Simulation summary

Calculations on AuAs2 in Pnnm with r²SCAN yield an unscreened Drude plasma energy of 5.35 eV, a smallest principal Drude plasma energy ħω_p of 4.91 eV, a first (lowest) plasmon energy of 17.59 eV, a total solar absorptance of an opaque surface of 41 %, a visible light transmittance of a 10 nm film of 18 % and a width of the hyperbolic region of 0.00 eV.

With r²SCAN, we obtain for Hf3GeN in Cmcm an unscreened Drude plasma energy of 3.45 eV, a smallest principal Drude plasma energy ħω_p of 2.51 eV, a first (lowest) plasmon energy of 19.62 eV, a total solar absorptance of an opaque surface of 47 %, a visible light transmittance of a 10 nm film of 29 % and a width of the hyperbolic region of 0.00 eV.